Vacancy-assisted Sc migration in orthorhombic Mo₂C in Pbcn (Mo-site substitution plus Mo vacancy, a < c < b cell convention) was studied in r2SCAN (remark: not checked against measurements), where its solute–vacancy binding energy (positive = attractive) equals 0.14 eV.
An O atom (bonded to 1 In and 3 Zn at 2.01 to 2.17 Å) in amorphous indium zinc oxide with an atomic In:Zn ratio of 1:2 (quenched sample no. 6, free of defects) was studied in LAK on r2SCAN geometries (remark: such values missed their lab check; a learned potential made the glass), where its ¹⁷O quadrupolar coupling constant C_Q equals -1.06 MHz.
Within HSE06, the Nᵢ–Mn_Ga complex in wurtzite GaN (charge +1, spin 2, about Cs symmetry, nucleus: N with 1 N at 1.27 Å, 1 Mn at 1.83 Å and 1 Ga at 1.89 Å, part of the defect, 1.83 Å from the atom with the most spin) (remark: a state with opposed spins is lower; not HSE06's ground state) is found to have a ¹⁴N isotropic hyperfine coupling constant of 4.07 MHz, a ¹⁴N dipolar HFCC A_dip (A∥ = A_iso + 2A_dip) of 6.26 MHz, a ¹⁴N nuclear quadrupole coupling constant of -1.46 MHz, a quadrupole asymmetry parameter of 0.46, a Voronoi atomic spin population ρ of 0.360 electrons and a site-projected net spin of s character (PAW sphere) of 0.009 electrons.
Within PBEsol ΔSCF on r2SCAN+rVV10 geometries, a C atom (bonded to 2 F and C, and to Hf of the surface) of intact adsorbed hexafluorobutadiene on clean monoclinic HfO₂(1̄11) surface (coverage 0.76 × 10¹⁴ cm⁻²) (remark: its lab check passed, but had no case like this; at best metastable, as a reacted form is lower) is found to have a C 1s BE (vs. E_vac of the adsorbate-free surface, one-point calibration to experiment) of 293.19 eV.